DFT results

Q: What does r2SCAN with HSE06 band edges give for Ga vacancy in Ba4Ga2O7 (P21/c) (site 4e at 0.07 0.07 0.2, in the growth that favours it most)?
A: The E<sub>form</sub> (E<sub>F</sub> at midgap) is 1.17 eV.

Q: What does r2SCAN give for the (0001) surface plane of LaNiCuAl (#160) (La-terminated, with Ni beneath)?
A: The electron work function is 2.85 eV.